First-principles data

Q: What does MACE-MPA-0 (machine-learned potential) give for CuO (P42/mmc) (+1% biaxial strain in the (001) plane)?
A: The energy difference ΔE with respect to the unstrained lattice is 1.196 meV/atom and the ⟨σ∥⟩ (tension positive) is 1.702 GPa.

Q: What does PBE give for cubic HgGa (P213) (uniaxially strained by +2% along [001]) (remark: doubtful)?
A: The energy difference ΔE with respect to the unstrained lattice is -1.141 meV/atom.

Task: estimate the r2SCAN result for GaAl2As3 (P3m1) (-1% biaxial strain in the (11-20) plane).
Answer: energy difference ΔE with respect to the unstrained lattice 2.474 meV/atom and ⟨σ∥⟩ (tension positive) -1.670 GPa

Task: estimate the PET-OMAD-S+D3(BJ) (machine-learned potential) result for rhombohedral ordered GaP0.4As0.6 (R3m) (uniaxially strained by +1.5% along [11-20]).
Answer: energy difference ΔE with respect to the unstrained lattice 1.458 meV/atom and uniaxial stress σ (positive in tension) 1.519 GPa

Task: estimate the r2SCAN result for orthorhombic WHfO5 (Pmm2) ((001) biaxial strain, ε = +1%).
Answer: energy difference ΔE with respect to the unstrained lattice 3.808 meV/atom and ⟨σ∥⟩ (tension positive) 4.577 GPa

Task: estimate the PBE result for cubic perovskite KZnF3 (Pm-3m) (-2.4% uniaxial strain along [001]).
Answer: energy difference ΔE with respect to the unstrained lattice 2.422 meV/atom and uniaxial stress σ (positive in tension) -2.383 GPa

Task: estimate the PBE result for α-silicon nitride ((10-10) in-plane biaxial strain of +2.4%, no out-of-plane cell relaxation).
Answer: energy difference ΔE with respect to the unstrained lattice 19.44 meV/atom and ⟨σ∥⟩ (tension positive) 11.83 GPa

Task: estimate the PET-OMat-S (machine-learned potential) result for rhombohedral Nb2LiNaO6 (R3) (sheared by +4.5% between the [0001] and [11-20] axes).
Answer: energy difference ΔE with respect to the unstrained lattice 1.561 meV/atom and τ 0.878 GPa

Q: What does PET-OMat-S (machine-learned potential) give for Pb6S5Se (C2/m) (+3% biaxial strain in the (001) plane)?
A: The energy difference ΔE with respect to the unstrained lattice is 11.84 meV/atom and the ⟨σ∥⟩ (tension positive) is 2.261 GPa.

Task: estimate the SevenNet-l3i5 (machine-learned potential) result for Hf3NbFe8 (P3m1) (+1.6% uniaxial strain along [0001], other dimensions held).
Answer: energy difference ΔE with respect to the unstrained lattice 2.836 meV/atom and uniaxial stress σ (positive in tension) 4.028 GPa

Q: What does PBE give for rhombohedral Al2YLuO6 (R32) ((0001) biaxial strain, ε = -1%)?
A: The energy difference ΔE with respect to the unstrained lattice is 3.391 meV/atom and the ⟨σ∥⟩ (tension positive) is -5.061 GPa.

Task: estimate the LAK result for trigonal Zn2MgS2Se (P3m1) ((0001) biaxial strain, ε = +1.5%).
Answer: energy difference ΔE with respect to the unstrained lattice 3.952 meV/atom and ⟨σ∥⟩ (tension positive) 1.941 GPa

Q: What does PET-OMat-S (machine-learned potential) give for trigonal LuScO3 (P3m1) (-3% [1-100] uniaxial strain, lateral dimensions fixed)?
A: The energy difference ΔE with respect to the unstrained lattice is 9.177 meV/atom and the uniaxial stress σ (positive in tension) is -8.445 GPa.

Q: What does SevenNet-0+D3(BJ) (machine-learned potential) give for gamma-GaSe (R3m) (-0.8% biaxial strain in the (0001) plane)?
A: The energy difference ΔE with respect to the unstrained lattice is 0.968 meV/atom and the ⟨σ∥⟩ (tension positive) is -0.789 GPa.

Q: What does PBEsol give for trigonal Cd2OS (P3m1) ((0001) biaxial strain, ε = +1.2%)?
A: The energy difference ΔE with respect to the unstrained lattice is 1.680 meV/atom and the ⟨σ∥⟩ (tension positive) is 1.149 GPa.

Task: estimate the r2SCAN result for monoclinic ZrHfSr2O6 (P21/c) ((001) biaxial strain, ε = +2.4%).
Answer: energy difference ΔE with respect to the unstrained lattice 14.41 meV/atom and ⟨σ∥⟩ (tension positive) 6.943 GPa